DFT results

Crystal & Case & Functional & Remark & Result \\
\hline
amorphous oxide of In and Ga in the atomic ratio 1:1 & O atom (neighbours Ga at 2.00 Å (which has 4 O), In at 2.15 Å (5 O), In at 2.24 Å (6 O), In at 2.39 Å (6 O); 2.19 Å from the defect) at an O vacancy (charge +2; the missing O was bonded to 1 In and 3 Ga; nearest metals Ga at 2.2 Å, Ga at 2.3 Å, Ga at 2.3 Å, In at 2.7 Å and Ga at 3.0 Å), 1 eV broadening, energy scale calibrated to ZnO's measured peak & r²SCAN with half a core hole & such values missed their lab check; a learned potential made the glass & O K-edge absorption onset at a cross section of 0.25 Mb 531.45 eV; absorption-weighted mean photon energy ⟨E⟩ at the O K edge from 528 to 548 eV 538.59 eV; O K-edge XAS peak position (1st of 3 peaks) 533.1 eV; O K-edge XAS peak position (peak 2 of 3) 535.9 eV; O K-edge XANES peak position (peak 3 of 3) 540.1 eV \\
amorphous 5:1:6 indium-gallium-zinc oxide & In atom (bonded to 4 O; to 5 O without the defect; 3.52 Å from the defect) at two interstitial H from a split H2 (charge 0; as one H on metal and a hydroxyl; the metals nearest to either H are Zn at 1.7 Å, Zn at 1.8 Å, In at 2.7 Å, Zn at 2.7 Å and Zn at 2.7 Å) & HSE06 on r²SCAN geometries & such values missed their lab check, which had only other elements; a learned potential made the glass & ¹¹⁵In NMR quadrupolar coupling parameter C_Q -106 MHz \\
C-type O3Y2 & F-H pair (F_O–H_i), charge -1, spin 1/2, about C1 symmetry, nucleus: Y with 6 O at 2.24 to 2.38 Å, 3.66 Å from the atom with the most spin & PBEsol on HSE06 geometries & hardly checked against measurements for such a metal; the orbital term is left out, and may be large; the isotropic part lacks core polarization & ⁸⁹Y isotropic hyperfine coupling constant -24.7 MHz; anisotropic ⁸⁹Y hyperfine parameter b (A∥ = a + 2b) -2.84 MHz \\
Fe_i in CDO (SiCOH), CH3/Si = 2/3 & charge +1, Fermi level at mid-gap, mean over cells' lowest sites & PBEsol on r²SCAN geometries & not checked against measurements; the glass is a bond-switching model; an electronic state is unsure & solution energy relative to bulk Fe 3.79 eV; dissolution energy with respect to a free Fe atom -1.87 eV \\
4-atom Re cluster on bare C54-TiSi2(001) & lowest form found, unreacted with the surface & RPBE & the same calculation in r2SCAN+rVV10 missed its lab check; rests on an intact structure that is metastable against reacting with the surface; the thin slab distorts; the surface is metastable, as it has a lower form & −E_form per atom of the adsorbed cluster, relative to isolated adatoms (positive = stable) 0.85 eV; energy required to detach a single atom from the cluster onto the bare surface as an isolated adatom 2.07 eV; formation energy per metal atom (reference: bulk metal) 1.20 eV; per-atom atomization energy of the supported cluster, to free atoms and the bare surface 5.84 eV; splitting energy into 2-atom + 2-atom adsorbed clusters 2.07 eV \\
the reaction SiF2I2* → SiFI2* + F* on Si-terminated HfSi(210) (axes b < c < a) & - & harmonic transition-state theory on rev-vdW-DF2 & this method missed its lab check on barriers; it probably has a faster way to split & base-10 logarithm of the per-site reverse rate constant in s⁻¹ at 300 °C and unit coverages -2.2; log10 of the probability of reaction per surface impingement from the gas at 300 °C 0.0 \\
Si0.5Ge0.5(100)-(2×1), with one H on each dimer atom & etch step H2O2(g) → H2O (near the surface, with no covalent bond to it) + O (on its neighbour Si and a further Si), with the surface's Si-Si parted (the first reaction of H2O2 near the Ge-Si back bond of (*Si)2(*SiH)GeH), near the site: one Si atom starts bonded to Si at 2.35, Ge at 2.38, Ge at 2.40, Ge at 2.41 Å, 1.22 nm² cell & HSE06-D3(BJ)//r²SCAN+rVV10 with a ωB97M-V cluster correction & r2SCAN+rVV10 missed its lab check on barriers; another bond may react more easily; one random arrangement of the alloy & ΔE‡ relative to the adsorbed state 1.19 eV; transition-state energy vs. reactants at infinite separation 0.93 eV; activation energy of the reverse reaction 6.13 eV; highest overall barrier between any state and a later state on the energy profile 1.19 eV \\
GaN(10-10) terminated by one NH2 per top Ga and one H per top N, loaded with 4.1 HF/nm² & reaction HF(g) → HF(surface, split or whole), 0.99 nm² cell & RPBE//r²SCAN+rVV10 & not checked against measurements & average reaction energy from zero to this coverage -0.95 eV; incremental reaction energy, averaged from 2.0 per nm² up to this coverage -0.71 eV \\
isolated Nb adatom on Co(0001) at an A step (square microfacet) & - & RPBE & - & nearest-neighbour distance to Co at the foot of the step 2.37 Å; Bader charge at the foot of the step 0.77 e; size of the Hirshfeld local spin moment at the step foot 1.04 μ_B \\
aqueous cleavage of the Sn-O bond of Sn(CH3)2(OH)-OSn(OH)2CH3 (a cluster model of a tin-oxo resist) by water & 3 further explicit waters, in pure water, hydrolysis & ωB97M-V/SMD//B3LYP-D4 & this method missed its lab check; rough, as its top isn't a saddle; the metal has fewer neighbors than in many solids, so may react far more easily than its film; the metal may hold too few waters; ωB97M-V's barriers on metals are below measured ones; forms with a further bridge, which can be much lower, were left out & contribution of the gas-phase electronic energy to Δ‡G at T = 25 °C 67.2 kJ/mol; implicit-solvent correction to the activation free energy at 25 °C -33.5 kJ/mol; ZPE part of the Gibbs barrier (25 °C) -5.0 kJ/mol; thermal enthalpy part of the Gibbs energy barrier at 25 °C 0.0 kJ/mol; ΔG‡ − ΔH‡ at 25 °C (entropic term, −TΔS‡) -2.4 kJ/mol \\
bare (111)-oriented silver surface & ordered monolayer of the phosphonic acid C18H39O3P (R-PO(OH)2 → RPO3* + H2, R = octadecyl) & BEEF-vdW on rev-vdW-DF2 geometries & not checked against measurements; a small difference, which magnifies errors & energy change per molecule added on taking the packing density from 3.47 to 3.97 per nm² (negative if energy is released) 3.0 eV; energy change per molecule added on taking the packing density from 3.97 to 4.63 per nm² (negative if energy is released) 1.3 eV \\
amorphous 3:2:1 indium-gallium-zinc oxide & O atom (bonded to 2 In and 2 Ga; 3.62 Å from the defect) at interstitial H (charge -1; as a hydroxyl; nearest metals Ga at 2.5 Å, In at 2.7 Å, In at 2.9 Å, In at 2.9 Å and In at 3.0 Å) & DFT (r2SCAN) & such values missed their lab check; a learned potential made the glass; it may ionize in a larger cell; metals trap two of the electrons, and in HSE06 such forms are almost never as stable as charge +1; includes a lasting rearrangement of the glass & ¹⁷O quadrupolar coupling constant C_Q 2.27 MHz; quadrupole asymmetry parameter η 0.82 \\
(010) β-Ga2O3 hydroxylated to 5.8 bridging and 5.8 terminal OH/nm² & surface Ga atom (bonded to 5 O, and to N of the adsorbate; 1.7 Å below the adsorbate-free surface's top heavy atom) beside the adsorbed product of the step O-H* + Ti(NMe2)4 → O-Ti(NMe2)3* + HNMe2, coverage 0.73 per nm² & HSE06 ΔSCF on r²SCAN+rVV10 geometries & its lab check passed, but had no case like this; its calibration, in a metal, may not carry over; the product may have lower forms & BE(Ga 2p3/2) relative to E_vac of the surface prior to adsorption (single-line experimental calibration) 1122.28 eV \\
m-O2Zr & Al-Si pair (Al_Zr–Si_Zr), charge 0, spin 1/2, about C1 symmetry, nucleus: O with 1 O at 2.12 Å and 3 Zr at 2.16 to 2.22 Å, with the most spin & DD-PBE0 on HSE06 geometries & a lower, rearranged state exists & ¹⁷O Fermi contact term -77.9 MHz; A_dip(¹⁷O) (A∥ = A_iso + 2A_dip) -89.9 MHz; nuclear quadrupole coupling constant of ¹⁷O -7.98 MHz; ∫(ρ↑ − ρ↓) dV over the atom's Voronoi cell 0.559 electrons \\
amorphous GeO2 & reaction Ge-O + HCl → Ge-Cl + H-O of one molecule with one Ge-O bond, at one 1.74 Å bond picked as typical, with the attacked Ge bonded to 4 O, and the leaving O to 2 Ge at an angle of 127° to the bond & r²SCAN+rVV10 & this method missed its lab check on reaction energies; a learned potential made the glass; the attacked bond doesn't fully break & energy change on reaction, starting from the free gas and the gas-free glass (negative when favoured) 0.20 eV \\
4H-CSi & B-Mg pair (B_Si–Mg_Si), 4H polytype, charge +1, spin 1, on the quasi-cubic site of Si and the quasi-cubic site of Si, about C1 symmetry, nucleus: C with 3 Si at 1.86 to 1.87 Å and 1 Mg at 2.19 Å, 3.37 Å from the atom with the most spin & PBEsol on HSE06 geometries & - & A_iso(¹³C) 13.3 MHz; ¹³C anisotropic hyperfine parameter b (A∥ = a + 2b) 13.6 MHz; ∫(ρ↑ − ρ↓) dV over the atom's Voronoi cell 0.309 electrons \\